First-principles data

Crystal  Symmetry  Theory  Electronic density of states at the Fermi level N(E$_F$) [per eV per atom]
AuSbSe  Cm  r2SCAN+rVV10  0.22
Nb$_{10}$Ge$_6$P  P$\bar{3}$1m  r2SCAN meta-GGA  0.51